| Compound | Case | Functional | Remark | ΔEf^eff vs. stoichiometric bulk at 300 °C [eV] |
|---|---|---|---|---|
| Si adatom on Ni/Si-terminated δ-Ni2Si(011) | unreconstructed, termination with the lowest surface energy | RPBE | not checked against measurements; may depend on the cell's size; this ideal face wouldn't be stable in equilibrium | 0.13 |
| adsorbed Si atom on the mixed Si/W termination of C11b WSi2(110) | bulk-truncated surface | DFT-r2SCAN | not checked against measurements; this ideal face wouldn't be stable in equilibrium; may not be converged with the cell's size | -0.52 |